DFT results

non-crystalline Ga-Zn oxide of metal composition Ga:Zn = 1:5, Zn atom (neighbours O at 1.91, 1.97, 2.02 and 2.16 Å; nearest metal Zn at 2.77 Å), defect-free, melt-quenched sample 3 by r2SCAN ΔSCF (remark: not checked against measurements; a learned potential made the glass) -> Zn 2p BE shift vs. mean Zn BE of the defect-free film -0.31 eV
amorphous oxide with a metal composition of In:Ga:Zn = 1:4:1, O atom (bonded to 4 Ga at 1.89 to 2.20 Å), defect-free, melt-quenched sample 7 by r2SCAN (remark: such values missed their lab check; a learned potential made the glass) -> ¹⁷O quadrupolar coupling constant C_Q -3.40 MHz, asymmetry parameter η of the electric field gradient tensor 0.80
C dangling bond (backed by three Si, a C adatom over a second-layer C) with added SH near the interface of SiO2 on the polar faces of 4H-SiC, 0.4 Å into the a-SiO2 from interface 1, (0001) Si face of 4H-SiC in contact with SiO2 by HSE06 (remark: one site in one model; the passivant also bonds to other atoms; the defect moves or rebonds away from this site) -> total spin moment in charge state +2 0.00 Bohr magnetons
amorphous oxide with a metal composition of In:Ga:Zn = 10:1:1, O atom (bonded to 3 In; 2.73 Å from the defect) at an O vacancy (charge +2; the missing O was bonded to 2 In and 1 Zn; nearest metals In at 2.4 Å, Zn at 2.5 Å, In at 2.6 Å, In at 3.3 Å and In at 3.6 Å) by HSE06 on r2SCAN geometries (remark: such values missed their lab check; a learned potential made the glass; the structure isn't a minimum in HSE06; includes a lasting rearrangement of the glass) -> ¹⁷O quadrupolar coupling constant C_Q 5.50 MHz
zircon-type ZrSiO4, N dopant on an O site next to a N dopant on an O site, charge 0, atom: Zr with 2 N at 2.07 to 2.24 Å and 6 O at 2.10 to 2.41 Å, 2.1 Å from the defect by r2SCAN ΔSCF (remark: such values missed their lab check, which had only other elements) -> Zr 3d core-electron binding energy shift (ΔCEBE) relative to the pristine lattice -1.08 eV, Zr 3d BE shift due to initial-state effects, relative to the perfect lattice -0.92 eV, final-state term of the Zr 3d CLS (referenced to the defect-free bulk) -0.16 eV
splitting of surface-bound SiH2Cl2 into adsorbed SiH2Cl and one chlorine adatom on the silicon-terminated (10-12) face of NbSi2 precovered with 6.5 bromine atoms per square nanometer, in-plane cell area 1.53 nm² by RPBE//rev-vdW-DF2 (remark: not checked against measurements; the surface itself rearranges; an adsorbed state may be short-lived) -> ΔE_rxn (species adsorbed separately) 1.29 eV
the aqueous cleavage of the Si-N bond of Si(NH2)2(OH)-NHSiH3 (a cluster model of silicon nitride) by HF2⁻, 4 further explicit waters, etchant at 1 mol/L, associative path by ωB97M-V/C-PCM//B3LYP-D4 (remark: this method missed its lab check; the change with temperature is unreliable; probably overstates the barrier, as another protonated group would leave first; ωB97M-V's Si-N barriers are far below those from measured etch rates) -> log10(k_Eyring/s⁻¹) per bond at 80 °C with 1 mol/L etchant 1.9
interstitial Ge in amorphous Ni55W45, largest interstitial voids as initial sites, relaxed, arithmetic mean over sites by PBEsol on r2SCAN geometries (remark: the same calculation in r2SCAN missed its lab check; a learned potential made the glass; other atoms move most in some hops; some hops end in hardly any well; single hops understate the barrier to diffusion) -> single-hop diffusion barrier, easiest hop 1.80 eV
single Ag adatom at an A step (with a square microfacet) of Zn(0001) by transition-state theory on PBEsol with r2SCAN+rVV10's prefactor (remark: the same calculation in r2SCAN+rVV10 missed its lab check on barriers; the prefactor is assumed, and may be tenfold off; only a scale, as the barrier is under 3 kT) -> rate constant k(25 °C) per path for descent of the step by the exchange mechanism 8.3e+11 s⁻¹, rate constant k(100 °C) per path for descent of the step by the exchange mechanism 9.2e+11 s⁻¹, rate constant k(250 °C) per path for descent of the step by the exchange mechanism 1e+12 s⁻¹, rate constant k(400 °C) per path for descent of the step by the exchange mechanism 1.1e+12 s⁻¹
m-zirconia, Ru dopant on a Zr site, charge +1, spin 3/2, about C1 symmetry, nucleus: Ru with 6 O at 1.87 to 2.06 Å, part of the defect and with the most spin by r2SCAN on HSE06 geometries (remark: not checked against measurements) -> ¹⁰¹Ru quadrupole coupling constant C_Q 55.6 MHz
first-order saddle point on the gas-phase protolysis pathway from SiH2Cl2 + CH3CH2OH to SiHCl2OCH2CH3 + H2, singlet PES by ωB97X-D3(BJ) -> unsigned imaginary frequency ν_i 1338 cm⁻¹, silicon–hydrogen interatomic distance for the additional bond joining the reactants 1.90 Å, Si-H MBO (additional reactant–reactant bond) 0.18, net Hirshfeld charge on the first reactant moiety -0.18 e
wurtzite Al0.67Sc0.33N with 4.17% Hf on the cation sublattice and 4.17% C on the anion sublattice, zero stress, one Al30Sc16Hf2C2N46 SQS supercell, coherent switching path through the planar layered-hexagonal structure by HSE06 on r2SCAN+rVV10 geometries (remark: not checked against measurements) -> transition-state energy for polarization switching, relative to the initial polar state 74.3 meV per formula unit
dissociation of adsorbed HCOOH to adsorbed CHOH and O on Ru(10-15) with 1.8 preadsorbed acetylacetonate ligands per nm², 1.69 nm² cell, acac: acetylacetonate by harmonic transition-state theory on RPBE//rev-vdW-DF2 (remark: the barrier may be far too high, as the path may not begin at the reactant's lowest pose; the barrier may be too low, as DFT didn't follow the whole path) -> log10(k_f/s⁻¹) at 200 °C 2.5, log10(k_f/s⁻¹) at 300 °C 4.3, log10(k_f/s⁻¹) at 400 °C 5.5, log10 of the reverse rate constant in s⁻¹ at 300 °C, per site at unit coverages -4.4
α-cristobalite SiO2(101) surface with 4.9 single silanol groups/nm², reaction O-GaMe2* + Me2NNH2 → O-GaMe(NHNMe2)* + CH4 (co-reactant's ligand exchange; following O-H* + GaMe3 → O-GaMe2* + CH4; the grafted Ga is bonded to one O and one OH of the surface), in-plane supercell area of 1.63 nm² by HSE06-D3(BJ)//r2SCAN+rVV10 (remark: not checked against measurements; includes a rearrangement of the surface) -> reactant adsorption energy (negative if bound) -1.31 eV
amorphous In2O3, In atom (bonded to 6 O; 3.94 Å from the defect) at interstitial H (charge -1; as a hydroxyl; nearest metals In at 2.5 Å, In at 2.6 Å, In at 2.7 Å, In at 2.9 Å and In at 3.0 Å) by HSE06 on r2SCAN geometries (remark: such values missed their lab check, which had only other elements; a learned potential made the glass; it may ionize in a larger cell; metals trap two of the electrons, and in HSE06 such forms are almost never as stable as charge +1; the sign means little, as η is near 1) -> ¹¹⁵In NQCC (C_Q) -150 MHz
gaseous S(NEtMe)2⁺, doublet, cation of: bis(ethylmethylamido)sulfur by ωB97X-D3(BJ) -> zero-point energy 6.127 eV